Calculated properties

compound	system	method	remark	result
Nb,N-codoped polar orthorhombic ZrO2 (Pca2₁) with Nb on 12.5% of cation sites and N on 6.25% of anion sites	zero external stress, one Zr28Nb4O60N4 SQS supercell, one domain, index 1 for the long axis and 3 for the polar axis, pointing along P relative to fluorite	HSE06	not checked against measurements	C11 338 GPa; C22 404 GPa; C33 404 GPa; C23 132 GPa; C13 94 GPa; C12 122 GPa
pristine Cu(100)	ordered monolayer of the carboxylic acid C12H24O2 (R-COOH → RCOO* + ½ H2, R = undecyl)	BEEF-vdW on rev-vdW-DF2 geometries	not checked against measurements; a small difference, which magnifies errors	differential reaction energy per molecule from 3.94 to 4.51 molecules/nm² (negative = favorable) -2.7 eV; differential reaction energy per molecule from 4.51 to 5.26 molecules/nm² (negative = favorable) 0.0 eV
gaseous Pt(MeCp)	name: (methylcyclopentadienyl)platinum	ωB97M-V//ωB97X-D3(BJ)	-	C 2p character of the orbital vacated on vertical ionization 69 %; Pt 5d character of the orbital vacated on vertical ionization 26 %; rms radius of the hole orbital for vertical ionization 2.0 Å
underdense amorphous InGaZnO4 of density 5.53 g/cm³	O atom (neighbours Zn at 1.85 Å (which has 3 O), Ga at 1.91 Å (4 O), In at 2.21 Å (6 O), In at 2.41 Å (6 O); 2.69 Å from the defect) at interstitial H (charge 0; as H on metal; nearest metals Zn at 1.8 Å, Zn at 1.8 Å, Zn at 2.8 Å, Ga at 3.1 Å and Ga at 3.1 Å)	HSE06 on r2SCAN geometries	a learned potential made the glass; the structure isn't a minimum in HSE06; this form is never the stable one in HSE06	Ns↑ − Ns↓ in the atom's PAW sphere 0.002 electrons; np↑ − np↓ within the atomic PAW sphere 0.052 electrons
bare W(110)	reaction PhNMe2 → C8H10N* + H* (by C-H scission; PhNMe2 = N,N-dimethylaniline), 1.13 nm² cell, gas at 10 Pa	transition-state theory on r2SCAN+rVV10	this method missed its lab check on sticking probabilities	common logarithm of the net per-site reaction rate in s⁻¹ at 150 °C, competition from other reactions ignored 4.3; common logarithm of the net per-site reaction rate in s⁻¹ at 250 °C, competition from other reactions ignored 4.3; common logarithm of the net per-site reaction rate in s⁻¹ at 350 °C, competition from other reactions ignored 4.3; common logarithm of the net per-site reaction rate in s⁻¹ at 450 °C, competition from other reactions ignored 4.3
clean TiN(100)	reaction Et2S2 → C2H5S* + C2H5S* (Et2S2 = diethyl disulfide), 1.16 nm² supercell, gas pressure 10 Pa	transition-state theory on r2SCAN+rVV10	this method missed its lab check on sticking probabilities; an upper limit; no saddle was found	common logarithm of the net per-site reaction rate in s⁻¹ at 150 °C, competition from other reactions ignored 4.4; common logarithm of the net per-site reaction rate in s⁻¹ at 250 °C, competition from other reactions ignored 4.3; common logarithm of the net per-site reaction rate in s⁻¹ at 350 °C, competition from other reactions ignored 4.3; common logarithm of the net per-site reaction rate in s⁻¹ at 450 °C, competition from other reactions ignored 4.2
α-aluminium oxide	C(i) defect, in the q = +4 charge state	r²SCAN	-	nearest-neighbor C–O distance (3 O atoms) 1.29 Å; C–O bond-stretching force constant (3 nearest O neighbours) 34.3 eV/Å²
a-In–Ga–Zn–O with cation ratio In:Ga:Zn = 5:1:3	In atom (with a share of the trapped electrons; neighbours O at 2.11, 2.16, 2.25 and 2.41 Å; nearest metal In at 2.87 Å; 3.38 Å from the defect) at interstitial H (charge -1; as a hydroxyl; nearest metals Zn at 2.6 Å, In at 2.8 Å, In at 2.9 Å, In at 3.1 Å and In at 3.1 Å)	r²SCAN	not checked against measurements; a learned potential made the glass; metals trap two of the electrons, and in HSE06 such forms are almost never as stable as charge +1; includes a lasting rearrangement of the glass; without the cell's charged background, about 0.2 eV higher per unit of positive charge; with the core hole its sign may differ	ΔEB(In 1s, initial state) with respect to the pristine-film In average 0.30 eV; In 1s binding energy shift without final-state effects, relative to the same atom in the absence of the defect 0.19 eV